Simulation summary

monoclinic zirconium oxide, rhodium at the zirconium position (Rh_Zr) | r2SCAN with HSE06 band edges (remark: a further charge may be stable; a charge may not be stable; the carriers may be the host's own) | highest stable charge 4 e